amorphous InGaZnO4 of low density (4.75 g/cm³), O atom (bonded to 2 In, 1 Ga and 1 Zn; 3.63 Å from the defect) at an O vacancy (charge +2; the missing O was bonded to 3 In and 1 Ga; nearest metals In at 2.0 Å, Ga at 2.2 Å, In at 2.4 Å, In at 2.8 Å and Zn at 3.5 Å)
functional: r²SCAN
remark: such values missed their lab check; a learned potential made the glass; the sign means little, as η is near 1
quadrupole coupling C_Q of ¹⁷O: 2.47 MHz
field-gradient asymmetry η: 0.98